[r2SCAN+SOC] orthorhombic TaMoRuPt (#40): formation energy = -0.20 eV/atom
[PBEsol] cubic CaIn3Pd4 (#229): formation energy = -0.58 eV/atom
[HSE06] rhombohedral Cd5Se4Te (#166): formation energy = -0.56 eV/atom
[PET-MAD-S 1.6 (machine-learned potential)] triclinic Ag2AlAsS4 (#1): formation energy = -0.48 eV/atom
[LAK] rhombohedral RaPdCl6 (#166): formation energy = -1.50 eV/atom
[PBEsol] SrMgZn2H8 (Cmmm): formation energy = -0.04 eV/atom
[PBEsol] orthorhombic Li4CuNI2 (#71): formation energy = -0.84 eV/atom
[rMS-RPBEl] tetragonal NaSr2AsO (#123): formation energy = -1.52 eV/atom
[HSE06] monoclinic ZnGa2Se2S2 (#5): formation energy = -0.81 eV/atom
[r2SCAN+D3(BJ)] tetragonal CaAg2InS4 (#121): formation energy = -0.93 eV/atom
[SCAN] In2ZrCl6 (P-3m1): formation energy = -1.64 eV/atom
[PET-MAD-S 1.6 (machine-learned potential)] monoclinic La2C2N4ClF (#6): formation energy = -1.68 eV/atom
[r2SCAN] Hf3Ru2Cu (P4/mmm): formation energy = -0.60 eV/atom
[PBEsol] rhombohedral In3Se (#166): formation energy = -0.20 eV/atom
[optPBE-vdW] cubic Nb6PtAl (#200): formation energy = -0.31 eV/atom
[PET-MAD-S 1.6 (machine-learned potential)] ZrRhPdAl (F-43m): formation energy = -0.90 eV/atom